- free-standing wurtzite (P6_3mc) ZnO(0001) slab with 6 cation layers, (2×2) surface cell of 36 Å², Cl⁻ added to the positive face and H⁺ to the negative face, 3 of each: r2SCAN+rVV10 (remark: not checked against measurements; includes the effect of the field from its faces' net charge) half the slab's total excess 2D stress along the 6.46 Å lattice vector (tensile positive) 1.98 N/m, surface excess stress per side of the slab, at right angles to the 6.46 Å cell axis (negative if compressive) 1.97 N/m, abs. excess shear stress (per face, along the 6.46 Å cell axis) 0.00 N/m